Simulation summary

AlBeSe4Tl (I-4) was studied in DFT-PBEsol (remark: without LO-TO splitting), where its highest zone-center phonon equals 487 cm⁻¹.

Na2PRbS4 (I-42m) was studied in SG4 (remark: without LO-TO splitting), where its highest zone-center phonon equals 534 cm⁻¹.